- monoclinic HfO2 (P21/c), Sn on Hf's site next to interstitial N, charge 0, spin 1/2, about C1 symmetry, nucleus: Sn with 5 O at 2.02 to 2.14 Å and 1 N at 2.09 Å, part of the defect, 2.09 Å from the atom with the most spin: PBEsol on HSE06 geometries spin density integrated over the atom's Voronoi cell -0.001 electrons
- 4H-CSi, interstitial rhodium atom, 4H polytype, charge 0, spin 1/2, about C1 symmetry, nucleus: Si with 3 C at 1.84 to 1.99 Å and 1 Rh at 2.14 Å, 2.66 Å from the atom with the most spin: r²SCAN on HSE06 geometries spin density integrated over the atom's Voronoi cell 0.025 electrons